DFT results

## Mn-Ni compound Mn$_3$Ni (space group Pm$\bar{3}$m)
PBEsol results
remark: doubtful
formation energy: -0.02 eV/atom

## NaLi4NBr2 (space group R-3m)
HSE06 results
formation energy: -1.04 eV/atom

## Cs2PdCl4 (space group P4/mmm)
LAK results
remark: doubtful
hole mass (harmonic mean over directions): 4.330 m_e

## vanadium boride (VB$_4$) (space group C2/m)
GAM results
density of states within about 0.4 eV of the Fermi level: 0.269 states/eV per atom

## zinc hafnium oxide (Zn$_2$HfO$_4$) (space group C2/m), ε$_{biax}$ = +1% in the (010) plane
DD-RSH-CAM+SOC results
computed smallest direct gap: 6.074 eV

## Cu$_2$AuSbS$_4$ (space group I$\bar{4}$2m), uniaxial [001] strain of +1%
r2SCAN results
remark: doubtful: the cell may not be fully relaxed; without LO-TO splitting
highest zone-center phonon frequency: 319 cm-1

## tantalum zirconium carbide (TaZrC) (space group P3m1)
HSE06 results
volume: 15.2 Å³/atom

## Sr-Pd compound SrPd$_7$ (space group Fm$\bar{3}$m)
HSE06 results
density of states within about 0.2 eV of the Fermi level: 0.987 states/eV per atom

## VBaPO$_6$ (space group P312), keeping the BaVAsO$_6$ lattice
r2SCAN results
computed smallest direct gap: 1.543 eV

## cadmium indium sulfide (CdIn$_2$S$_4$) (space group I$\bar{4}$2m)
r2SCAN results
remark: without LO-TO splitting
highest zone-center phonon frequency: 326 cm-1
experimental value: CdIn2S4 (spinel, Fd-3m): highest zone-centre phonon 366 cm⁻¹ (300 K, A1g, Raman)

## GeSiC2 (space group P-6m2), +1% uniaxial strain along [11-20]
HSE06+D3(BJ) results
computed band gap: 2.06 eV

## HgN2 (space group C2/m)
PBEsol results
formation energy: 0.11 eV/atom

## aluminum antimonide (AlSb), uniaxial [111] strain of -1%
GLLB-SC results
computed smallest direct gap: 2.533 eV
experimental value: unstrained AlSb (zincblende, F-43m): smallest direct gap 2.3 eV (295 K, critical point E0, electroreflectance)

## gadolinium iridium silicide (GdIr$_2$Si$_2$) (space group I4/mmm), ε$_{biax}$ = -2% in the (001) plane
r2SCAN results
net magnetic moment: 0.00 μB/atom

## cadmium lead fluoride (CdPbF$_6$) (space group R$\bar{3}$), keeping the ZnPbF$_6$ lattice
HSE06 results
computed band gap: 4.39 eV

## Zr-Pt-Au compound Zr$_2$PtAu (space group P4/mmm)
PBEsol results
density of states within about 0.2 eV of the Fermi level: 0.991 states/eV per atom
mean Fermi velocity: 5.181 10⁵ m/s
elastic constant C11: 183.6 GPa
elastic constant C12: 105.2 GPa
elastic constant C13: 163.9 GPa
elastic constant C33: 245.9 GPa